DFT results

Crystal	Space group	Case	Method	Strain normal to the (11-20) plane [%]
trigonal HfZr<sub>2</sub>CN<sub>2</sub>	#156	under biaxial strain of -1% in the (11-20) plane	PBE	0.621
hexagonal SnGe	#186	under biaxial strain of +2.4% in the (11-20) plane	PBE	-1.267
trigonal CdZnSeTe	#156	under biaxial strain of +1.5% in the (11-20) plane	PBE	-1.217
trigonal TaNbC	#164	under biaxial strain of -0.75% in the (11-20) plane	PBE	0.568